Formula; System; Theory; Remark; Result
N(CH3)2 adsorbed on Si-terminated tetragonal MoSi2(112) precovered with 2.4 N(CH3)2 per nm²; 1.24 nm² cell; RPBE//rev-vdW-DF2; the same calculation in rev-vdW-DF2 missed its lab check on clean surfaces; "formation energy (against CH4(g), NH3(g) and H2(g)) 1.99 eV; change in adsorption energy from the clean surface (positive if weaker) 0.47 eV"
substitutional F at the O site in a-InGaZnO with In:Ga:Zn = 1:3:6; O site initially coordinated by four Zn (1.97, 1.97, 1.98, 2.07 Å), Fermi level at the CBM, chemical potentials from ½F2 and ½O2; HSE06 hybrid DFT; "a learned potential made the glass; not checked against measurements; one site in one model; the ion has left its site, so it's more like an interstitial near a neutral vacancy"; formation energy (charge -1) 0.22 eV
CH2N/Al3Ti(110) (Al-terminated); -; RPBE//rev-vdW-DF2; the same calculation in rev-vdW-DF2 missed its lab check; formation energy (against CH4(g), NH3(g) and H2(g)) 1.38 eV
Ru(10-11)-adsorbed Ru(CH2C(CH)CH2)(CO)3; -; optB88-vdW//rev-vdW-DF2; the same calculation in rev-vdW-DF2 missed its lab check; formation energy (against Ru(s), CH4(g), H2O(g) and H2(g)) 5.81 eV
interstitial H atom in the vicinity of the a-SiO2/a-InGaZnO4 interface; 0.6 Å into the amorphous InGaZnO4 from interface 2, bonded to 1 O at charge +1, bonded to 1 O at charge -1, Fermi level at the VBM of amorphous InGaZnO4, against H2 molecules; HSE06 hybrid DFT; "one site in one model; the H stays a proton, with its electrons on the stack's own atoms; its depth differs with its charge; not checked against measurements"; formation energy (charge -1) 3.25 eV
H_i in amorphous In2O3; mean over sites, Fermi level at the conduction band minimum, against ½H2; DD-PBE0; "a learned potential made the glass; not checked against measurements"; "formation energy (charge +1) -1.11 eV; formation energy (charge -1, counting only the hydride at -1) 1.24 eV"
CNH on Cu(111); -; r2SCAN+rVV10//rev-vdW-DF2; the same calculation in rev-vdW-DF2 missed its lab check; formation energy (against CH4(g), NH3(g) and H2(g)) 2.82 eV
N_O in a-InGaZnO4; where the host O had bonds of 1.97 Å to Zn and 2.06, 2.20 and 2.21 Å to In, Fermi level at the bottom of the conduction band, with respect to 1/2 N2 and 1/2 O2; r2SCAN meta-GGA; "a learned potential made the glass; not checked against measurements, and a related check on crystals missed; a single hole may be bound too weakly; one site in one model"; formation energy (charge 0) 4.81 eV